1. Rh + Pt system (two neutral atoms in free space), lowest-energy state found, zero impact parameter, as a function of c.m. collision energy: scalar-relativistic PBE0 (remark: not checked against measurements; lacks spin-orbit coupling, which matters here) r$_{min}$ at 1 eV 1.840 angstrom, r$_{min}$ at 3 eV 1.770 angstrom, r$_{min}$ at 10 eV 1.627 angstrom, r$_{min}$ at 30 eV 1.437 angstrom, r$_{min}$ at 100 eV 1.192 angstrom
2. Ru + Sn system (two neutral atoms in free space), lowest-energy state found, zero impact parameter, as a function of c.m. collision energy: scalar-relativistic ωB97M-V (remark: not checked against measurements) r$_{min}$ at 1000 eV 0.705 angstrom, r$_{min}$ at 3000 eV 0.508 angstrom
3. Cd + Au system (two neutral atoms in free space), lowest-energy state found, zero impact parameter, as a function of c.m. collision energy: scalar-relativistic ωB97M-V (remark: not checked against measurements) r$_{min}$ at 1 eV 2.124 angstrom, r$_{min}$ at 3 eV 1.994 angstrom, r$_{min}$ at 10 eV 1.783 angstrom, r$_{min}$ at 30 eV 1.548 angstrom, r$_{min}$ at 100 eV 1.266 angstrom, r$_{min}$ at 300 eV 1.007 angstrom
4. Mg + Pt system (two neutral atoms in free space), lowest-energy state found, zero impact parameter, as a function of c.m. collision energy: scalar-relativistic MP2 (remark: not checked against measurements; lacks spin-orbit coupling, which matters here) r$_{min}$ at 1 eV 1.761 angstrom, r$_{min}$ at 3 eV 1.675 angstrom, r$_{min}$ at 10 eV 1.503 angstrom, r$_{min}$ at 30 eV 1.288 angstrom, r$_{min}$ at 100 eV 1.024 angstrom
5. Ga + Bi system (two neutral atoms in free space), lowest-energy state found, zero impact parameter, as a function of c.m. collision energy: scalar-relativistic LDA (remark: not checked against measurements; lacks spin-orbit coupling, which matters here) r$_{min}$ at 1 eV 1.913 angstrom, r$_{min}$ at 3 eV 1.818 angstrom, r$_{min}$ at 10 eV 1.636 angstrom, r$_{min}$ at 30 eV 1.417 angstrom, r$_{min}$ at 100 eV 1.157 angstrom
6. Rh + La system (two neutral atoms in free space), lowest-energy state found, zero impact parameter, as a function of c.m. collision energy: scalar-relativistic CCSD(T) (remark: not checked against measurements; less sure, as one determinant describes the pair poorly) r$_{min}$ at 1 eV 1.705 angstrom, r$_{min}$ at 3 eV 1.665 angstrom, r$_{min}$ at 10 eV 1.564 angstrom, r$_{min}$ at 30 eV 1.408 angstrom, r$_{min}$ at 1000 eV 0.720 angstrom
7. Ni + Pt system (two neutral atoms in free space), lowest-energy state found, zero impact parameter, as a function of c.m. collision energy: scalar-relativistic r2SCAN (remark: not checked against measurements; lacks spin-orbit coupling, which matters here) r$_{min}$ at 1 eV 1.713 angstrom, r$_{min}$ at 3 eV 1.652 angstrom, r$_{min}$ at 10 eV 1.514 angstrom, r$_{min}$ at 30 eV 1.326 angstrom, r$_{min}$ at 100 eV 1.087 angstrom
8. S + Ir system (two neutral atoms in free space), lowest-energy state found, zero impact parameter, as a function of c.m. collision energy: scalar-relativistic PBE0 (remark: not checked against measurements; lacks spin-orbit coupling, which matters here) r$_{min}$ at 1 eV 1.605 angstrom, r$_{min}$ at 3 eV 1.554 angstrom, r$_{min}$ at 10 eV 1.440 angstrom, r$_{min}$ at 30 eV 1.273 angstrom, r$_{min}$ at 100 eV 1.044 angstrom
9. Zn + Ba system (two neutral atoms in free space), lowest-energy state found, zero impact parameter, as a function of c.m. collision energy: scalar-relativistic PBE0 (remark: not checked against measurements) r$_{min}$ at 1000 eV 0.651 angstrom, r$_{min}$ at 3000 eV 0.4631 angstrom
10. Ca + Ni system (two neutral atoms in free space), lowest-energy state found, zero impact parameter, as a function of c.m. collision energy: scalar-relativistic r2SCAN (remark: not checked against measurements) r$_{min}$ at 1000 eV 0.507 angstrom, r$_{min}$ at 3000 eV 0.3395 angstrom
11. Al + Os system (two neutral atoms in free space), lowest-energy state found, zero impact parameter, as a function of c.m. collision energy: scalar-relativistic Hartree-Fock (remark: not checked against measurements) r$_{min}$ at 300 eV 0.792 angstrom, r$_{min}$ at 1000 eV 0.558 angstrom, r$_{min}$ at 3000 eV 0.3884 angstrom
12. Mg + Sc system (two neutral atoms in free space), lowest-energy state found, zero impact parameter, as a function of c.m. collision energy: scalar-relativistic ωB97M-V (remark: not checked against measurements) r$_{min}$ at 1 eV 2.508 angstrom, r$_{min}$ at 3 eV 2.006 angstrom, r$_{min}$ at 10 eV 1.556 angstrom, r$_{min}$ at 30 eV 1.228 angstrom, r$_{min}$ at 100 eV 0.909 angstrom, r$_{min}$ at 300 eV 0.628 angstrom
13. Mg + Re system (two neutral atoms in free space), lowest-energy state found, zero impact parameter, as a function of c.m. collision energy: scalar-relativistic PBE0 (remark: not checked against measurements) r$_{min}$ at 300 eV 0.769 angstrom, r$_{min}$ at 1000 eV 0.543 angstrom, r$_{min}$ at 3000 eV 0.3754 angstrom
14. an isolated pair of neutral Na and Ir atoms, lowest electronic state found, head-on collision, by centre-of-mass energy: scalar-relativistic r2SCAN (remark: not checked against measurements; lacks spin-orbit coupling, which matters here) r$_{min}$ at 1 eV 1.860 angstrom, r$_{min}$ at 3 eV 1.730 angstrom, r$_{min}$ at 10 eV 1.497 angstrom, r$_{min}$ at 30 eV 1.250 angstrom, r$_{min}$ at 100 eV 0.993 angstrom
15. In + Sn system (two neutral atoms in free space), lowest-energy state found, zero impact parameter, as a function of c.m. collision energy: scalar-relativistic ωB97M-V (remark: not checked against measurements) r$_{min}$ at 1 eV 2.141 angstrom, r$_{min}$ at 3 eV 2.004 angstrom, r$_{min}$ at 10 eV 1.768 angstrom, r$_{min}$ at 30 eV 1.515 angstrom, r$_{min}$ at 100 eV 1.237 angstrom, r$_{min}$ at 300 eV 0.988 angstrom
16. Ba + Bi system (two neutral atoms in free space), lowest-energy state found, zero impact parameter, as a function of c.m. collision energy: scalar-relativistic PBE0 (remark: not checked against measurements; lacks spin-orbit coupling, which matters here) r$_{min}$ at 1 eV 2.380 angstrom, r$_{min}$ at 3 eV 2.242 angstrom, r$_{min}$ at 10 eV 1.996 angstrom, r$_{min}$ at 30 eV 1.703 angstrom, r$_{min}$ at 100 eV 1.361 angstrom
17. Zn + Hf system (two neutral atoms in free space), lowest-energy state found, zero impact parameter, as a function of c.m. collision energy: scalar-relativistic MP2 (remark: not checked against measurements; lacks spin-orbit coupling, which matters here; less sure, as one determinant describes the pair poorly) r$_{min}$ at 1 eV 2.228 angstrom, r$_{min}$ at 3 eV 1.980 angstrom, r$_{min}$ at 10 eV 1.652 angstrom
18. Na + Ar system (two neutral atoms in free space), lowest-energy state found, zero impact parameter, as a function of c.m. collision energy: scalar-relativistic r2SCAN (remark: not checked against measurements) r$_{min}$ at 1 eV 2.122 angstrom, r$_{min}$ at 3 eV 1.825 angstrom, r$_{min}$ at 10 eV 1.510 angstrom, r$_{min}$ at 30 eV 1.204 angstrom, r$_{min}$ at 100 eV 0.841 angstrom, r$_{min}$ at 300 eV 0.604 angstrom
19. S + Lu system (two neutral atoms in free space), lowest-energy state found, zero impact parameter, as a function of c.m. collision energy: scalar-relativistic CCSD(T) (remark: not checked against measurements) r$_{min}$ at 1 eV 1.724 angstrom, r$_{min}$ at 3 eV 1.668 angstrom, r$_{min}$ at 10 eV 1.531 angstrom, r$_{min}$ at 30 eV 1.315 angstrom, r$_{min}$ at 300 eV 0.807 angstrom, r$_{min}$ at 1000 eV 0.574 angstrom
20. C + Ru system (two neutral atoms in free space), lowest-energy state found, zero impact parameter, as a function of c.m. collision energy: scalar-relativistic ωB97M-V (remark: not checked against measurements) r$_{min}$ at 1 eV 1.215 angstrom, r$_{min}$ at 3 eV 1.183 angstrom, r$_{min}$ at 10 eV 1.102 angstrom, r$_{min}$ at 30 eV 0.974 angstrom, r$_{min}$ at 100 eV 0.794 angstrom, r$_{min}$ at 300 eV 0.606 angstrom
21. Sr + Y system (two neutral atoms in free space), lowest-energy state found, zero impact parameter, as a function of c.m. collision energy: scalar-relativistic LDA (remark: not checked against measurements) r$_{min}$ at 1000 eV 0.639 angstrom, r$_{min}$ at 3000 eV 0.4585 angstrom
22. Ca + Ta system (two neutral atoms in free space), lowest-energy state found, zero impact parameter, as a function of c.m. collision energy: scalar-relativistic CCSD(T) (remark: not checked against measurements; lacks spin-orbit coupling, which matters here; less sure, as one determinant describes the pair poorly) r$_{min}$ at 1 eV 2.290 angstrom
23. an isolated pair of neutral Y and Pt atoms, lowest electronic state found, head-on collision, by centre-of-mass energy: scalar-relativistic CCSD(T) (remark: not checked against measurements) r$_{min}$ at 300 eV 0.954 angstrom
24. B + Pb system (two neutral atoms in free space), lowest-energy state found, zero impact parameter, as a function of c.m. collision energy: scalar-relativistic ωB97M-V (remark: not checked against measurements; lacks spin-orbit coupling, which matters here) r$_{min}$ at 1 eV 1.687 angstrom, r$_{min}$ at 3 eV 1.581 angstrom, r$_{min}$ at 10 eV 1.382 angstrom, r$_{min}$ at 30 eV 1.146 angstrom, r$_{min}$ at 100 eV 0.874 angstrom
25. Si + Tc system (two neutral atoms in free space), lowest-energy state found, zero impact parameter, as a function of c.m. collision energy: scalar-relativistic Hartree-Fock (remark: not checked against measurements) r$_{min}$ at 1 eV 1.889 angstrom, r$_{min}$ at 3 eV 1.766 angstrom, r$_{min}$ at 10 eV 1.530 angstrom, r$_{min}$ at 30 eV 1.289 angstrom, r$_{min}$ at 100 eV 1.013 angstrom, r$_{min}$ at 300 eV 0.765 angstrom
26. Ar + Zn system (two neutral atoms in free space), lowest-energy state found, zero impact parameter, as a function of c.m. collision energy: scalar-relativistic LDA (remark: not checked against measurements) r$_{min}$ at 1 eV 2.181 angstrom, r$_{min}$ at 3 eV 1.849 angstrom, r$_{min}$ at 10 eV 1.513 angstrom, r$_{min}$ at 30 eV 1.237 angstrom, r$_{min}$ at 100 eV 0.943 angstrom, r$_{min}$ at 300 eV 0.709 angstrom
27. Kr + Nb system (two neutral atoms in free space), lowest-energy state found, zero impact parameter, as a function of c.m. collision energy: scalar-relativistic Hartree-Fock (remark: not checked against measurements) r$_{min}$ at 1000 eV 0.637 angstrom, r$_{min}$ at 3000 eV 0.4583 angstrom
28. Ne + Rh system (two neutral atoms in free space), lowest-energy state found, zero impact parameter, as a function of c.m. collision energy: scalar-relativistic LDA (remark: not checked against measurements) r$_{min}$ at 1 eV 1.810 angstrom, r$_{min}$ at 3 eV 1.624 angstrom, r$_{min}$ at 10 eV 1.397 angstrom, r$_{min}$ at 30 eV 1.174 angstrom, r$_{min}$ at 100 eV 0.915 angstrom, r$_{min}$ at 300 eV 0.686 angstrom
29. an isolated pair of neutral V and Se atoms, lowest electronic state found, head-on collision, by centre-of-mass energy: scalar-relativistic ωB97M-V (remark: not checked against measurements) r$_{min}$ at 1000 eV 0.543 angstrom, r$_{min}$ at 3000 eV 0.381 angstrom
30. B + Re system (two neutral atoms in free space), lowest-energy state found, zero impact parameter, as a function of c.m. collision energy: scalar-relativistic Hartree-Fock (remark: not checked against measurements) r$_{min}$ at 1000 eV 0.4175 angstrom, r$_{min}$ at 3000 eV 0.2724 angstrom
31. B + P system (two neutral atoms in free space), lowest-energy state found, zero impact parameter, as a function of c.m. collision energy: scalar-relativistic PBE0 (remark: not checked against measurements) r$_{min}$ at 1 eV 1.312 angstrom, r$_{min}$ at 3 eV 1.253 angstrom, r$_{min}$ at 10 eV 1.124 angstrom, r$_{min}$ at 30 eV 0.931 angstrom, r$_{min}$ at 100 eV 0.657 angstrom, r$_{min}$ at 300 eV 0.4523 angstrom
32. an isolated pair of neutral C and Bi atoms, lowest electronic state found, head-on collision, by centre-of-mass energy: scalar-relativistic CCSD(T) (remark: not checked against measurements; lacks spin-orbit coupling, which matters here) r$_{min}$ at 1 eV 1.567 angstrom, r$_{min}$ at 3 eV 1.504 angstrom, r$_{min}$ at 10 eV 1.365 angstrom, r$_{min}$ at 30 eV 1.173 angstrom, r$_{min}$ at 100 eV 0.915 angstrom